HSE06 gives CsUHfTe<sub>5</sub> (Pmma, orthorhombic) a net magnetic moment μ of 0.24 μ_B/atom.
mBEEF predicts that neutral antisite Zr on the Li sublattice in LiZrPdIn (F-43m, cubic) (simulation box of 32 atoms) has a cell spin magnetic moment of 2.999 Bohr magnetons and a maximum local spin moment of 1.098 Bohr magnetons.
PET-OMat-S (machine-learned potential) predicts that a neutral Sb vacancy (site 3 of 7) in In<sub>2</sub>Ga<sub>5</sub>Sb<sub>7</sub> (P1, triclinic) (supercell size: 28 atoms, reference: pure elements) has a formation energy of 1.96 eV.
PBEsol gives the (11-20) surface of MgLaNi2Ga2 (P-3m1) (8.4 Å film) a surface energy of 1.36 J/m^2.
r2SCAN+rVV10 gives a neutral interstitial F atom in TaWSe<sub>4</sub> (P-6m2, hexagonal) (supercell size: 24 atoms, reference: pure elements) a formation energy of -1.37 eV.
HSE03 predicts that Ba<sub>2</sub>AuP (Fm-3m, cubic) has a computed smallest direct gap of 1.184 eV and an orientationally averaged effective hole mass (harmonic average) of 0.244 m0.
r2SCAN predicts that a N-for-O substitution (site 1 of 2) in NaCoNi<sub>2</sub>O<sub>6</sub> (C2/m, monoclinic) (site fraction 1/30) has a substitution energy of 3.51 eV.
r2SCAN predicts that CaCd<sub>3</sub>Zn<sub>2</sub>N<sub>2</sub>As<sub>2</sub> (Pm, monoclinic) has a N(E) within ~0.4 eV of E<sub>F</sub> of 0.102 states/eV per atom.